DFT results

aqueous cleavage of the Si-N bond of Si(OH)2-NH in the ring Si(OH)2NH(SiH2NH)3 (a cluster model of silicon nitride) by water, 3 further explicit waters, in pure water, associative path; LC-ωPBE-D3(BJ)/SMD//B3LYP-D4 (remark: this method missed its lab check); Gibbs free energy of the reactant complex relative to the separated reactants at 25 °C 11.5 kJ/mol; activation free energy from the separated reactants to the first transition state (Si–O bond formation) at 25 °C 64.3 kJ/mol; ΔG(INT1, adduct) at 25 °C relative to separated reactants 60.3 kJ/mol; G_rel of the 2nd TS (3 H transfers, T = 25 °C, zero at isolated reactants) 82.5 kJ/mol; relative Gibbs energy of the adduct INT2 (25 °C, separated reactants as zero) 38.2 kJ/mol; ΔG(separated reactants → Si-N cleavage TS3) at 25 °C 43.2 kJ/mol
H-terminated Ge(100)-(2×1) (one H per dimer atom), etch step (*Ge)2(*GeH)GeH + NH3(g) → (*Ge)(*GeH)GeH(NH2) + *GeH (NH3 breaking the Ge-Ge back bond), 1.28 nm² cell; transition-state theory on HSE06-D3(BJ)//r²SCAN+rVV10 (remark: r2SCAN+rVV10 missed its lab check on barriers); common logarithm of the rate in s⁻¹ per empty site for crossing the barrier from the gas at 1 Torr and 25 °C -21.9; common logarithm of the rate in s⁻¹ per empty site for crossing the barrier from the gas at 1 Torr and 250 °C -11.5; common logarithm of the rate in s⁻¹ per empty site for crossing the barrier from the gas at 1 Torr and 600 °C -5.8; log10(k/s⁻¹) for barrier crossing from the adsorbed state at 25 °C -17.1; log10(k/s⁻¹) for barrier crossing from the adsorbed state at 250 °C -5.1; log10(k/s⁻¹) for barrier crossing from the adsorbed state at 600 °C 1.3
TiAlN2 [I41/amd, No. 141], diffusion of N-site Cu via N vacancies, an ordered alloy; optB86b-vdW on r²SCAN geometries (remark: the same calculation in r2SCAN missed its lab check; diffusion in real samples may be far faster); activation energy for diffusion including the vacancy formation energy relative to N2 6.61 eV
the reaction Ti(NH3)Br* → TiBr* + NH3* on N/Ti-terminated TiN(100); rev-vdW-DF2 (remark: this method missed its lab check); forward activation barrier from the adsorbed reactant 0.56 eV
amorphous InGaZnO4 of low density (5.53 g/cm³), O atom (neighbours Ga at 1.85 Å (which has 4 O), Zn at 1.89 Å (4 O), In at 2.10 Å (5 O)), defect-free, quenched sample 3; r²SCAN ΔSCF (remark: not checked against measurements; a learned potential made the glass); O 1s XPS binding energy shift vs. the mean over O atoms in the defect-free film -0.17 eV
amorphous AlOF, reaction Al(hfac)3* → Al vacancy + Al(hfac)3(g) at a top Al atom (originally bonded to 4 F and 2 O), in a rebuilt form of the surface, 1.39 nm² cell; r²SCAN+rVV10 (remark: not checked against measurements; a state may be metastable; crowded by its periodic images; one site of one small amorphous model); energy to desorb the etch product 2.70 eV
a free-standing (-101) film of 8 cation layers cut from monoclinic (P21/c) HfO2, at -3% biaxial strain, bare; r²SCAN+rVV10 (remark: not checked against measurements); distance between cation planes 1 and 2, counting inward from the surface (average of top and bottom faces) 1.913 Å; distance between cation planes 2 and 3, counting inward from the surface (average of top and bottom faces) 2.076 Å; distance between cation planes 3 and 4, counting inward from the surface (average of top and bottom faces) 2.077 Å; distance between cation planes 4 and 5, counting inward from the surface (average of top and bottom faces) 2.042 Å
Li2Pt [P6/mmm, No. 191], r2SCAN structure; r2SCAN meta-GGA (remark: the lattice has imaginary phonons at 295 K in one or more functionals); G/A (ballistic) across (0001) 0.873 ×10¹⁵ S/m²; G/A (ballistic) across (10-10) 0.326 ×10¹⁵ S/m²; G/A (ballistic) across (11-20) 0.317 ×10¹⁵ S/m²; G/A (ballistic) across (10-11) 0.726 ×10¹⁵ S/m²
amorphous 2:1:1 indium-gallium-zinc oxide, O atom (bonded to 1 In, 1 Ga and 2 Zn; 2.81 Å from the defect) at interstitial H (charge -1; as a hydroxyl; nearest metals In at 2.6 Å, Zn at 2.6 Å, In at 2.6 Å, In at 2.6 Å and Zn at 2.7 Å); r2SCAN meta-GGA (remark: such values missed their lab check; a learned potential made the glass; it may ionize in a larger cell; metals trap two of the electrons, and in HSE06 such forms are almost never as stable as charge +1); ¹⁷O quadrupolar coupling constant C_Q 2.14 MHz; quadrupolar asymmetry 0.83
4H-SiC, Co incorporated on the Si sublattice (CoSi), on the hexagonal site of Si, net spin 3 μB at charge 0 and 4 μB at charge -1, in a metastable form at charge 0; HISS + one-dimensional multiphonon theory with HSE06 coupling (remark: the spin is unsure; from an extrapolated curve; other routes probably dominate; such values missed their lab check badly, and real capture can be far faster); direct NMP hole capture cross section, 300 K, charge state -1 8.2e-16 cm²
zinc-blende Si0.5Ge0.5, Cu incorporated on the Si sublattice (CuSi), an ordered alloy, charge -2, spin 1/2, about Cs symmetry, nucleus: Ge with 4 Si at 2.40 to 2.41 Å, 3.99 Å from the atom with the most spin, mean of 2 alike; r²SCAN on HSE06 geometries; N↑ − N↓ in the atom's Voronoi cell 0.025 electrons
Al incorporated in place of Hf in a stack of (010)-oriented monoclinic HfO2 between (110)-oriented tungsten electrodes with 5.6 additional O per nm², 3.0 Å from the electrode's outer plane at interface 1, in the monoclinic HfO2, at a site bonded to 6 O, 9.4×10¹³ per cm²; r2SCAN meta-GGA (remark: one site in one model); number of electrons transferred from the defect to the electrode (Bader) -0.41; nearest-neighbour distance of the Al atom (Al–O) 1.89 Å; Q_Bader(Al) 2.60 e